crystal  case  theory  remark  initial-state O 1s binding energy relative to the average for oxygen in the defect-free film [eV]  initial-state O 1s core-level shift (CLS) from the same atom's binding energy in the pristine structure [eV]
InGaZnO4 in a low-density amorphous state at 5.53 g/cm³  O atom (bonded to 2 Ga and 1 Zn; 2.91 Å from the defect) (the lower in shift of 2 such) at an O vacancy holding one H (charge -1; as H on metal; the missing O was bonded to 1 Ga and 2 Zn; nearest metals Ga at 1.6 Å, Zn at 2.4 Å, Zn at 2.8 Å, Zn at 3.3 Å and Ga at 3.3 Å)  r²SCAN  not checked against measurements; a learned potential made the glass; metals trap two of the electrons, and in HSE06 such forms are almost never as stable as charge +1; without the cell's charged background, about 0.2 eV higher per unit of positive charge; with the core hole its sign may differ  0.32  -0.05
amorphous In-Ga-Zn oxide (In:Ga:Zn = 10:1:1)  O atom (bonded to 4 In; 2.84 Å from the defect) at an O vacancy holding one H (charge -1; as H on metal; the missing O was bonded to 4 In; nearest metals In at 1.7 Å, In at 1.9 Å, In at 2.2 Å, In at 3.1 Å and In at 3.7 Å)  r²SCAN  not checked against measurements; a learned potential made the glass; it may ionize in a larger cell; metals trap two of the electrons, and in HSE06 such forms are almost never as stable as charge +1; without the cell's charged background, about 0.2 eV higher per unit of positive charge; with the core hole its sign may differ  0.32  -0.10
a-In2O3  O atom (bonded to 3 In; 3.07 Å from the defect) at an O vacancy holding two H (charge 0; as two H on metals; the missing O was bonded to 4 In; nearest metals In at 2.0 Å, In at 2.2 Å, In at 2.3 Å, In at 2.6 Å and In at 3.7 Å)  r²SCAN  not checked against measurements; a learned potential made the glass; with the core hole its sign may differ  -0.06  0.20
amorphous indium gallium zinc oxide with an atomic ratio of In:Ga:Zn = 2:1:2  O atom (bonded to 3 In; 3.40 Å from the defect) at an O vacancy holding one H (charge +1; as H on metal; the missing O was bonded to 3 In and 1 Ga; nearest metals Ga at 1.9 Å, In at 2.2 Å, In at 2.4 Å, In at 2.5 Å and Ga at 3.4 Å)  r²SCAN  not checked against measurements; a learned potential made the glass; without the cell's charged background, about 0.2 eV higher per unit of positive charge; with the core hole its sign may differ  0.00  0.15
amorphous gallium-zinc oxide (2:1 Ga:Zn)  O atom (bonded to 1 Ga and 2 Zn; 3.62 Å from the defect) at interstitial H (charge -1; as H on metal; nearest metals Ga at 1.7 Å, Ga at 1.8 Å, Ga at 3.2 Å, Ga at 3.3 Å and Ga at 3.6 Å)  r²SCAN  not checked against measurements; a learned potential made the glass; usually not the lowest form at this charge; includes a lasting rearrangement of the glass; without the cell's charged background, about 0.2 eV higher per unit of positive charge; with the core hole its sign may differ  -0.65  -0.22
amorphous indium gallium zinc oxide with an atomic ratio of In:Ga:Zn = 3:1:2  O atom (bonded to 1 In, 2 Ga and 1 Zn; to 1 In, 1 Ga and 1 Zn without the defect; 2.70 Å from the defect) at interstitial H (charge -1; as H on metal; nearest metals Zn at 1.7 Å, Zn at 1.7 Å, In at 3.0 Å, In at 3.2 Å and Ga at 3.3 Å)  r²SCAN  not checked against measurements; a learned potential made the glass; the structure isn't a minimum in HSE06; usually not the lowest form at this charge; includes a lasting rearrangement of the glass; without the cell's charged background, about 0.2 eV higher per unit of positive charge; with the core hole its sign may differ  -0.13  0.06
amorphous indium gallium zinc oxide with an atomic ratio of In:Ga:Zn = 3:1:1  O atom (bonded to 3 In; to 3 In and 1 Zn without the defect; 3.12 Å from the defect) at an O vacancy (charge 0; the missing O was bonded to 2 In and 1 Zn; nearest metals In at 1.3 Å, In at 2.2 Å, Zn at 2.8 Å, Ga at 3.2 Å and In at 3.5 Å)  r²SCAN  not checked against measurements; a learned potential made the glass; includes a lasting rearrangement of the glass; with the core hole its sign may differ  -0.31  -0.11
amorphous indium-zinc oxide (1:3 In:Zn)  O atom (bonded to 3 Zn; to 1 In and 3 Zn without the defect; 1.82 Å from the defect) at interstitial H (charge -1; as a hydroxyl; nearest metals Zn at 2.6 Å, In at 2.7 Å, In at 2.8 Å, Zn at 2.9 Å and Zn at 2.9 Å)  r²SCAN  not checked against measurements; a learned potential made the glass; it may ionize in a larger cell; metals trap two of the electrons, and in HSE06 such forms are almost never as stable as charge +1; without the cell's charged background, about 0.2 eV higher per unit of positive charge; with the core hole its sign may differ  -0.48  -0.59
amorphous indium gallium zinc oxide with an atomic ratio of In:Ga:Zn = 5:1:6  O atom (neighbours Ga at 1.92 Å (which has 5 O), In at 2.25 Å (5 O), In at 2.27 Å (5 O), In at 2.43 Å (6 O), In at 2.51 Å (6 O); 2.55 Å from the defect) at interstitial H (charge -1; as H on metal; nearest metals In at 2.1 Å, In at 2.2 Å, In at 2.2 Å, In at 2.9 Å and Zn at 2.9 Å)  r²SCAN  not checked against measurements; a learned potential made the glass; usually not the lowest form at this charge; without the cell's charged background, about 0.2 eV higher per unit of positive charge; with the core hole its sign may differ  -0.21  -0.29
amorphous indium gallium zinc oxide with an atomic ratio of In:Ga:Zn = 1:2:1  O atom (bonded to 1 In, 1 Ga and 2 Zn; 2.63 Å from the defect) at interstitial H (charge -1; as H on metal; nearest metals Zn at 1.6 Å, In at 2.2 Å, Ga at 2.2 Å, Ga at 3.3 Å and Zn at 3.6 Å)  r²SCAN  not checked against measurements; a learned potential made the glass; usually not the lowest form at this charge; includes a lasting rearrangement of the glass; without the cell's charged background, about 0.2 eV higher per unit of positive charge; with the core hole its sign may differ  -0.13  -0.09
amorphous indium-gallium oxide (1:1 In:Ga)  O atom (bonded to 2 In and 2 Ga; 2.76 Å from the defect) at an O vacancy holding one H (charge +1; as H on metal; the missing O was bonded to 1 In and 2 Ga; nearest metals Ga at 1.8 Å, In at 2.0 Å, Ga at 2.7 Å, Ga at 3.0 Å and In at 3.2 Å)  r²SCAN  not checked against measurements; a learned potential made the glass; without the cell's charged background, about 0.2 eV higher per unit of positive charge; with the core hole its sign may differ  -0.14  0.02
amorphous In-Ga-Zn oxide (In:Ga:Zn = 1:3:2)  O atom (bonded to 1 In and 2 Ga; 2.70 Å from the defect) at interstitial H (charge -1; as H on metal; nearest metals Zn at 1.8 Å, In at 1.8 Å, Ga at 2.6 Å, Zn at 2.9 Å and Zn at 3.0 Å)  r²SCAN  not checked against measurements; a learned potential made the glass; usually not the lowest form at this charge; without the cell's charged background, about 0.2 eV higher per unit of positive charge; with the core hole its sign may differ  -0.20  -0.26
amorphous indium-zinc oxide (5:1 In:Zn)  O atom (bonded to 4 In; 2.92 Å from the defect) at interstitial H (charge -1; as H on metal; nearest metals In at 2.0 Å, In at 2.0 Å, In at 2.7 Å, In at 3.1 Å and In at 3.2 Å)  r²SCAN  not checked against measurements; a learned potential made the glass; usually not the lowest form at this charge; includes a lasting rearrangement of the glass; without the cell's charged background, about 0.2 eV higher per unit of positive charge; with the core hole its sign may differ  0.29  0.06
amorphous indium gallium zinc oxide with an atomic ratio of In:Ga:Zn = 5:1:3  O atom (neighbours Ga at 1.84 Å (which has 4 O), Zn at 1.94 Å (4 O), In at 2.08 Å (5 O); 3.46 Å from the defect) at an O vacancy (charge +2; the missing O was bonded to 3 In and 1 Zn; nearest metals Zn at 2.1 Å, In at 2.5 Å, In at 2.8 Å, In at 2.9 Å and Zn at 3.2 Å)  r²SCAN  not checked against measurements; a learned potential made the glass; includes a lasting rearrangement of the glass; without the cell's charged background, about 0.2 eV higher per unit of positive charge; with the core hole its sign may differ  0.49  -0.40
amorphous indium gallium zinc oxide with an atomic ratio of In:Ga:Zn = 1:1:2  O atom (bonded to 2 In and 1 Ga; 2.97 Å from the defect) at an O vacancy holding one H (charge -1; as H on metal; the missing O was bonded to 1 In, 1 Ga and 2 Zn; nearest metals Zn at 1.9 Å, Zn at 1.9 Å, In at 2.5 Å, Ga at 2.9 Å and In at 3.4 Å)  r²SCAN  not checked against measurements; a learned potential made the glass; it may ionize in a larger cell; metals trap two of the electrons, and in HSE06 such forms are almost never as stable as charge +1; includes a lasting rearrangement of the glass; without the cell's charged background, about 0.2 eV higher per unit of positive charge; with the core hole its sign may differ  -0.65  0.42
amorphous In-Ga-Zn oxide (In:Ga:Zn = 4:2:3)  O atom (bonded to 3 In; 2.57 Å from the defect) at interstitial H (charge -1; as a hydroxyl; nearest metals In at 2.3 Å, In at 2.5 Å, Zn at 2.5 Å, In at 2.6 Å and In at 2.8 Å)  r²SCAN  not checked against measurements; a learned potential made the glass; metals trap two of the electrons, and in HSE06 such forms are almost never as stable as charge +1; without the cell's charged background, about 0.2 eV higher per unit of positive charge; with the core hole its sign may differ  -0.20  -0.04
a-Ga2O3  O atom (bonded to 3 Ga; 3.80 Å from the defect) at interstitial H (charge -1; as a hydroxyl; nearest metals Ga at 2.4 Å, Ga at 2.4 Å, Ga at 2.5 Å, Ga at 2.8 Å and Ga at 3.2 Å)  r²SCAN  not checked against measurements; a learned potential made the glass; metals trap two of the electrons, and in HSE06 such forms are almost never as stable as charge +1; includes a lasting rearrangement of the glass; without the cell's charged background, about 0.2 eV higher per unit of positive charge; with the core hole its sign may differ  0.71  0.36
amorphous In-Zn oxide (In:Zn = 1:1)  O atom (of a hydroxyl; neighbours Zn at 1.96 Å (which has 5 O), Zn at 2.05 Å (4 O), In at 2.25 Å (5 O); H at 0.976 Å; 0.98 Å from the defect) at interstitial H (charge +1; as a hydroxyl; nearest metals Zn at 2.3 Å, Zn at 2.5 Å, In at 2.7 Å, Zn at 2.7 Å and In at 2.9 Å)  r²SCAN  not checked against measurements; a learned potential made the glass; includes a lasting rearrangement of the glass; without the cell's charged background, about 0.2 eV higher per unit of positive charge; with the core hole its sign may differ  1.17  0.89